Simulation summary

Formula, System, Theory, Remark, Energy change on moving the solute from a substitutional site in bulk CoSi to the most stable segregation site [eV]
Ru-for-Co substitution at the B20 CoSi(001)//O-terminated α-quartz SiO2(0001) coincidence interface, "areal solute density 1/1.54 nm⁻², commensurate 8:7 surface cells, θ = 0°, ε(SiO2) = 2.9%, 1.8%", RPBE, "not checked against measurements; an idealized interface, with no sites tried inside the SiO2; the partner has distorted; the host has moments that may be an artifact; the interface was relaxed in a higher electronic state", -0.51